{"formula": "In0.5Ga0.5As/In0.375Al0.625As0.875Sb0.125 on InP(001)", "xc": "HSE06 + SOC", "conduction band discontinuity ΔEc (positive if higher in In0.375Al0.625As0.875Sb0.125) [eV]": 0.636, "valence band discontinuity ΔEv (positive if higher in In0.5Ga0.5As) [eV]": 0.109, "calculated Eg(In0.5Ga0.5As) [eV]": 0.652, "calculated Eg(In0.375Al0.625As0.875Sb0.125) [eV]": 1.40}
{"formula": "TiN(001)–rutile-structured TiO2(101) interface", "xc": "r²SCAN+rVV10", "remark": "this method failed a lab check: a work of adhesion's change between two substrates", "work of separation W_sep [J m-2]": 1.14, "adhesion work (no more than twice the surface energy of the metal) [J m-2]": 1.14, "equilibrium wetting angle θeq [°]": 111}
{"formula": "SrCl2(110)/AgAlTe2(101) junction", "xc": "r²SCAN+rVV10", "work of separation W_sep [J m-2]": 0.382, "minimum atom–atom distance between film and substrate [Å]": 2.21, "interface dipole [eV]": -1.42}
{"formula": "PrCd(110) contact to Ga2AsP(100) [zincblende (110)]", "xc": "r²SCAN+rVV10 with HSE06 band edges", "remark": "this method failed a lab check: a barrier's change between two metals on one substrate; 4f levels left out", "n-type Schottky barrier height [eV]": 0.829, "p-type Schottky barrier height [eV]": 0.931}
{"formula": "MgO2H2(0001)/SiC(110) [F-43m] junction, fit 3", "xc": "r²SCAN+rVV10", "work of separation W_sep [J m-2]": 0.693, "minimum atom–atom distance between film and substrate [Å]": 1.78, "interface dipole [eV]": -2.61}
{"formula": "film of ZnSnO3(11-20) on LiTaO3(11-20)", "xc": "r²SCAN+rVV10 with HSE06 band edges", "valence band discontinuity ΔEv (positive if higher in ZnSnO3) [eV]": 0.311, "conduction band discontinuity ΔEc (positive if higher in ZnSnO3) [eV]": -1.79}
{"formula": "Na4AlSi7ON11", "sg": "P31", "xc": "r²SCAN", "calculated density [g/cc]": 3.17, "energy above the lowest-energy combination of other phases [meV/atom]": 18, "cohesive energy [eV/atom]": 5.35}
{"formula": "MgZr3N", "sg": "P3m1", "xc": "r²SCAN", "first-stage gravimetric Mg uptake capacity [%]": 109.1}
{"formula": "β-Al0.25In0.25Ga1.5O3/β-Al1.5In0.5O3, strained to β-Al0.5Ga1.5O3 (010)", "xc": "a dielectric-dependent hybrid + SOC", "conduction band discontinuity ΔEc (positive if higher in β-Al1.5In0.5O3) [eV]": 0.799, "calculated Eg(β-Al0.25In0.25Ga1.5O3) [eV]": 5.06, "calculated Eg(β-Al1.5In0.5O3) [eV]": 6.15}
{"formula": "P4/nmm WO3(001) on Pbcm TlF(100)", "xc": "r²SCAN+rVV10 with HSE06 band edges", "valence band discontinuity ΔEv (positive if higher in WO3) [eV]": -1.96, "conduction band discontinuity ΔEc (positive if higher in WO3) [eV]": -3.80}
{"formula": "film of BaTe(100) on PbTe(110), fit 2", "xc": "r²SCAN+rVV10 with HSE06 band edges", "valence band discontinuity ΔEv (positive if higher in BaTe) [eV]": -0.363, "conduction band discontinuity ΔEc (positive if higher in BaTe) [eV]": 1.30}
{"formula": "ZrO2/ReTi interface", "xc": "r²SCAN", "remark": "a learned potential made the glass", "work function Φ of the detached electrode [eV]": 3.70, "unrelaxed interfacial separation energy per unit area [J m-2]": 3.92}